compound & space group & functional & remark & result \\
\hline
Cd$_3$Zn$_2$SeTe$_4$ & R3m, no. 160 & Stillinger-Weber (force field) & - & Hill-averaged shear modulus G$_H$ 21.81 GPa; E$_{VRH}$ 56.97 GPa; elastic modulus C$_{11}$ 83.83 GPa; elastic modulus C$_{12}$ 35.43 GPa; elastic modulus C$_{13}$ 30.86 GPa; elastic modulus C$_{33}$ 78.90 GPa \\
SrVAlS$_4$ & P4/nbm, no. 125 & DFT-r2SCAN & - & Hill-averaged shear modulus G$_H$ 19.12 GPa; E$_{VRH}$ 49.05 GPa; elastic modulus C$_{11}$ 59.93 GPa; elastic modulus C$_{12}$ 20.86 GPa; elastic modulus C$_{13}$ 18.97 GPa; elastic modulus C$_{33}$ 111.8 GPa \\
YAgSe$_2$ & P2/m, no. 10 & PET-OMat-S (machine-learned potential) & - & Hill-averaged shear modulus G$_H$ 20.35 GPa; E$_{VRH}$ 53.49 GPa; maximum phonon frequency at Γ (simulation cell) 199.0 cm⁻¹; ν$_H$ 0.315; polycrystalline P-wave velocity 3.688 km s⁻¹; speed of sound (shear waves, polycrystal) 1.918 km s⁻¹ \\
Pt$_3$PdCoNiSi$_6$ & Pm, no. 6 & PET-OMat-S (machine-learned potential) & - & Hill-averaged shear modulus G$_H$ 60.97 GPa; E$_{VRH}$ 163.7 GPa; maximum phonon frequency at Γ (simulation cell) 396.9 cm⁻¹; mixing enthalpy with respect to Pmm2 Pt$_3$PdNi$_2$Si$_6$ and Pmm2 Pt$_3$PdCo$_2$Si$_6$ -5.058 meV per atom; ν$_H$ 0.342; polycrystalline P-wave velocity 5.071 km s⁻¹ \\
CrWB$_8$ & Pmmm, no. 47 & MACE-MPA-0 (machine-learned potential) & - & Hill-averaged shear modulus G$_H$ 214.5 GPa; E$_{VRH}$ 523.1 GPa; maximum phonon frequency at Γ (simulation cell) 897.8 cm⁻¹; mixing enthalpy with respect to Pnnm CrB$_4$ and Pnnm WB$_4$ -7.782 meV per atom; ν$_H$ 0.219; polycrystalline P-wave velocity 9.509 km s⁻¹ \\
Li2SiSe2S & Cmc21 & DFT-PBEsol & - & Hill-averaged shear modulus G$_H$ 12.32 GPa; E$_{VRH}$ 32.98 GPa; ν$_H$ 0.339; polycrystalline P-wave velocity 4.102 km s⁻¹; speed of sound (shear waves, polycrystal) 2.026 km s⁻¹; Debye characteristic temperature from elastic data 243.9 K \\
In$_4$GaNAs$_4$ & I$\bar{4}$, no. 82 & DFT-PBEsol & - & Hill-averaged shear modulus G$_H$ 31.68 GPa; E$_{VRH}$ 82.34 GPa; elastic modulus C$_{11}$ 103.5 GPa; elastic modulus C$_{12}$ 46.14 GPa; elastic modulus C$_{13}$ 55.19 GPa; elastic modulus C$_{33}$ 96.60 GPa \\
Rh$_2$InSn & I4/mmm, no. 139 & MACE-MPA-0 (machine-learned potential) & doubtful: it relaxed to a cell whose proportions differ from the given one's by over 8% & Hill-averaged shear modulus G$_H$ 19.18 GPa; E$_{VRH}$ 54.72 GPa; elastic modulus C$_{11}$ 132.7 GPa; elastic modulus C$_{12}$ 120.0 GPa; elastic modulus C$_{44}$ 38.46 GPa; ν$_H$ 0.427 \\